transition-state theory on r2SCAN+rVV10 (no better than guessing on published processes) predicts that the initial uptake of tetrakis(tert-butoxo)hafnium after the inhibitor butylphosphonic acid (100 Pa; a layer with a one-molecule gap in each cell wherever it stays) on clean Cu(111) vs. amorphous SiO2 with 4.1 OH/nm² (P_prec = 10 Pa) (remark: this method missed its lab check on sticking probabilities; first steps on ideal surfaces, not a film's selectivity; one patch of a glass that a learned potential made; the limits are for a further step that takes 1 s or no time; the slab has a lower form; this approach missed its lab check on selectivity; uptake on Cu(111) is rough; uptake on SiO2 may be too high) has a lower limit of log10 r_uptake(Cu(111)) − log10 r_uptake(SiO2) at 150 °C of -39.5, a lower limit of log10 r_uptake(Cu(111)) − log10 r_uptake(SiO2) at 250 °C of -33.7, a lower limit of log10 r_uptake(Cu(111)) − log10 r_uptake(SiO2) at 350 °C of -29.8, an upper limit of the common logarithm of the uptake rate on Cu(111) divided by that on SiO2, 150 °C of -34.2, an upper limit of the common logarithm of the uptake rate on Cu(111) divided by that on SiO2, 250 °C of -29.3 and an upper limit of the common logarithm of the uptake rate on Cu(111) divided by that on SiO2, 350 °C of -25.9.